We ran rev-vdW-DF2 on K₄H₃(OH) [#8] and found that its theoretical least direct gap is 3.76 eV. We ran r²SCAN+rVV10 on CdInGaTe₄ [#82] and found that its formation energy is -0.45 eV per atom. We ran a learned potential, harmonic, on a structure that the potential relaxed and DFT didn't on CsRb₂SiF₇ [#127] (element: Rb) and found that its lowest optical phonon at Γ (negative if imaginary) by a learned potential is 54 cm⁻¹, its highest phonon at Γ without the LO shift by a learned potential is 783 cm⁻¹, its lowest phonon among the waves that double the cell (negative if imaginary) by a learned potential is 24 cm⁻¹, its most imaginary phonon (negative, or 0 if there is none) by a learned potential is 0 cm⁻¹, its top of the phonon spectrum by a learned potential is 811 cm⁻¹ and its mean phonon frequency by a learned potential is 278 cm⁻¹. When Na₂PtP [#63] is calculated with r²SCAN+rVV10, the volume is 19.8 Å³ per atom. We ran PBEsol, at 300 K with vibrations on filled skutterudite CeOs₄P₁₂ and found that its volume at 300 K with vibrations by PBEsol is 15.43 Å³ per atom. When RbKCoH₅ [#74] is calculated with hybrid DFT (HSE06), the theoretical band gap is 3.16 eV. When CsCo₂Sb₂ [#139] is calculated with DFT (r2SCAN), the formation energy is -0.12 eV per atom. We ran DFT (r2SCAN) on Mg₂Hg [#62] and found that its density is 6.60 g/cm³, its energy above competing phases is -12 meV/atom, its cohesive energy is 1.52 eV/atom and its states at Fermi level is 0.34 per eV per atom.